Calculated properties

## Mg3CdSe4 (P-43m), electrons
HSE06 + SOC results
Seebeck coefficient S at T = 900 K and doping concentration 1e+18 cm⁻³: -426 μV K⁻¹
Seebeck coefficient S at T = 900 K and doping concentration 1e+19 cm⁻³: -235 μV K⁻¹
Seebeck coefficient S at T = 900 K and doping concentration 1e+20 cm⁻³: -84 μV K⁻¹

## YBiO3 (R3c)
r²SCAN results
refractive index for light polarized perpendicular to the c axis: 2.219
nc: 2.184

## CaV2O5 (Pmmn)
r2SCAN+U results
dν/dP of the highest-wavenumber mode: 0.2 cm-1/GPa
−∂ln ν/∂ln V for the topmost phonon mode: 0.02
lowest mode Grüneisen constant from 50 cm-1 upwards: 0.02
volumetric elastic modulus: 70 GPa

## MnVSbO6 (Pbcn), at 600 K
r2SCAN+U results
lattice thermal conductivity κL: 3.9 W/m·K
lattice thermal conductivity without isotope scattering: 4.0 W/m·K
lattice thermal conductivity including grain-boundary scattering (100 nm grains): 3.2 W/m·K
phonon thermal diffusivity: 1.1 mm²/s
ρc_v: 3.43 MJ/(m³ K)
anharmonic phonon linewidth as a percentage of phonon frequency (weighted by heat capacity): 2.8

## MgSc2O4 (Fd-3m), mobile holes (h⁺)
HSE06 + SOC results
Seebeck coefficient S at T = 300 K and doping concentration 1e+18 cm⁻³: 730 μV K⁻¹
Seebeck coefficient S at T = 300 K and doping concentration 1e+19 cm⁻³: 532 μV K⁻¹
Seebeck coefficient S at T = 300 K and doping concentration 1e+20 cm⁻³: 337 μV K⁻¹
Seebeck coefficient S at T = 300 K and doping concentration 1e+21 cm⁻³: 161 μV K⁻¹

## Ba3Y2TcO9 (P-3m1)
r²SCAN results
remark: has imaginary modes
lowest phonon frequency ω_min (imaginary shown as negative): -471 1/cm

## Ba2GeTe2Se2 (P21/m)
r2SCAN + SOC results
remark: The undoped crystal's own electrons and holes change the coefficient by 10 μV/K or more up to 10¹⁸ per cm³ at 900 K, and the second set's often at heavier doping and lower temperature too. Those values hang on the gap, and on giving electrons and holes the same relaxation time. r2SCAN usually makes a gap too narrow. HSE06 gives these bands a gap of 1.42 eV
intrinsic Seebeck coefficient at 600 K: -23 μV K⁻¹
intrinsic Seebeck coefficient at 900 K: -66 μV K⁻¹

## NiFe2(PO4)2 (P21/c)
r2SCAN+U and HSE06 results
ωLO,max: 1155 1/cm

## Zr3AlC2 MAX phase (P63/mmc), at 600 K
r²SCAN results
percentage ratio of third-order to harmonic forces under classical thermal sampling: 18
100 × τ_4ph⁻¹/τ_total⁻¹ for heat-carrying modes: 12
percentage of lattice thermal conductivity from wave-like tunnelling: 5

## FeB (Cmcm), at 600 K
r²SCAN results
remark: metallic, and in good metals electrons carry most of the heat; the lattice part leaves out scattering by electrons, so may be too high
lattice thermal conductivity κL: 26 W/m·K
lattice thermal conductivity without isotope scattering: 26 W/m·K
lattice thermal conductivity including grain-boundary scattering (100 nm grains): 17 W/m·K
phonon thermal diffusivity: 5.5 mm²/s
ρc_v: 4.67 MJ/(m³ K)
anharmonic phonon linewidth as a percentage of phonon frequency (weighted by heat capacity): 1.6

## CrB-type HfAl (Cmcm)
PBEsol + SOC results
unscreened plasma frequency: 4.6 eV
root-mean-square Fermi velocity: 0.52 ×10⁶ m/s
total density of states at EF (spin up + spin down): 0.55 per eV per atom
λep: 0.44
electron–phonon transport coupling constant λtr: 0.53
median phonon energy weighted by α_tr²F(ω)/ω: 12 meV

## Zn2CoWO6 (R3)
r2SCAN+U results
highest phonon frequency ω_max: 841 1/cm
zone-center wavenumber νLO of the highest longitudinal mode: 838 1/cm
arithmetic mean of the phonon frequencies: 340 1/cm
equivalent Debye temperature for the first phonon frequency moment: 652 K
width of the largest phonon bandgap: 68 1/cm
zero-point energy: 63.2 meV/atom

## AgI-IV
r2SCAN+rVV10 results
Ag root mean square displacement (1D RMSD) at 298 K: 0.221 Å
I root mean square displacement (1D RMSD) at 298 K: 0.186 Å

## VSb(PO4)2 (P21/m), at 600 K
r2SCAN+U results
phononic part of the thermal conductivity for heat flow along the crystallographic a axis: 1.6 W/m·K
lattice thermal conductivity κl in the b direction: 2.0 W/m·K
κL along c: 2.0 W/m·K

## trigonal Te (P3121)
r²SCAN results
VBM shift per unit temperature at 300 K excluding lattice expansion: -0.01 meV/K
zero-point renormalization of the valence band maximum at fixed lattice parameters: 4 meV
VBM renormalization at 300 K without thermal expansion: 0.00 meV

## Ba2Cd2Sb3 (C2/m)
r2SCAN+rVV10 results
average vibrational frequency of the barium atoms: 81 1/cm
average vibrational frequency of the cadmium atoms: 88 1/cm
average vibrational frequency of the antimony atoms: 103 1/cm